amorphous SiC:H dielectric whose H atomic fraction is 42% (represented by Si40C44H60), reaction Si-Si + H2S → Si-SH + H-Si of one molecule with one Si-Si bond, at one 2.39 Å bond picked for a low product, with the attacked Si bonded to 2 C and 2 Si, and the leaving Si to 1 H, 2 C and 1 Si at angles of 98°, 116° and 116° to the bond
functional: transition-state theory on r²SCAN+rVV10
remark: not checked against measurements; the glass is a bond-switching model; other bonds change too; no tunnelling or back reaction
log10 prefactor (s⁻¹, incl. ZPE term, 25 °C): 14.2
log₁₀ of the elementary-step rate constant in s⁻¹ once the molecule has reached the bond, at 400 °C: 1.5
log₁₀ k_eff (effective rate per bond in s⁻¹, equilibrium with 1 bar gas, 400 °C): -9.2
log10 prefactor (s⁻¹, incl. ZPE term, 400 °C): 13.4
log₁₀ of the elementary-step rate constant in s⁻¹ once the molecule has reached the bond, at 900 °C: 6.3
log₁₀ k_eff (effective rate per bond in s⁻¹, equilibrium with 1 bar gas, 900 °C): -2.9

monoclinic HfO2, Mg substitutional on Hf next to a Nb substitutional on Hf, in its lowest form at each charge
functional: HSE06
remark: the pair may not be bound; the supercell may bias an open shell's anisotropy; not checked against measurements
ΔEf (q = -3, EF = E_VBM) at a hydrostatic volume change ΔV/V0 = -1.5%: 115 meV
ΔEf (q = -3, EF = E_VBM) at a hydrostatic volume change ΔV/V0 = +1.5%: -68 meV
E_form(ε_biax = -2%) − E_form(ε_biax = 0), (001) plane, q = -3, EF = EV: 290 meV
E_form(ε_biax = +2%) − E_form(ε_biax = 0), (001) plane, q = -3, EF = EV: -248 meV
change in defect formation energy at -1% strain under uniaxial stress along [100], charge state -3, Fermi level at the VBM: 139 meV
change in defect formation energy at +1% strain under uniaxial stress along [100], charge state -3, Fermi level at the VBM: -137 meV

Si(110), with one H on each top Si atom, etch step (*Si)(*SiH)SiF2 + H2O2(g) → (*SiH)SiF2(OH) + *Si(OH) (H2O2 breaking the Si-Si back bond; once the site has reacted with 1 HF), 1.25 nm² cell
functional: HSE06-D3(BJ)//r²SCAN+rVV10
remark: its k-points omit Γ, so the gap may be too wide
calculated E_gap (thin slab, incl. surface states, before reaction): 2.49 eV
pre-reaction highest occupied energy level of the slab with respect to vacuum: -5.75 eV
slab conduction band minimum (CBM) including surface states, relative to vacuum, before reaction: -3.26 eV
calculated HOMO–LUMO gap of the thin slab after the step (including surface states, any gaseous product removed): 2.52 eV
highest occupied orbital energy ε_HOMO of the slab relative to E_vac (post-step, any volatile product removed): -5.68 eV
E_LUMO − E_vac of the slab (after the step, any gaseous product desorbed): -3.15 eV

amorphous InGaZnO4 cooled from the melt at 3 K/ps, O atom (neighbours In at 2.03 Å (which has 5 O), In at 2.13 Å (5 O), In at 2.20 Å (6 O); 2.76 Å from the defect) at an O vacancy (charge +2; the missing O was bonded to 1 In and 1 Ga; nearest metals In at 2.3 Å, Zn at 2.9 Å, Ga at 3.1 Å, In at 3.2 Å and In at 3.3 Å), 1 eV broadening, energy scale calibrated to ZnO's measured peak
functional: r²SCAN with half a core hole
remark: such values missed their lab check; a learned potential made the glass; includes a lasting rearrangement of the glass
oxygen K-edge XAS onset (0.25 Mb cross-section threshold): 530.11 eV
spectral centroid Ec of the oxygen K-edge absorption in the range 528 to 548 eV: 538.09 eV
O K-edge XAS peak position (1st of 4 peaks): 533.6 eV
E_peak (O K-edge XAS, 2nd of 4 peaks): 536.1 eV
energy of the 3rd of 4 peaks in the O K-edge XAS spectrum: 539.2 eV
O K-edge NEXAFS peak position (4th of 4): 545.5 eV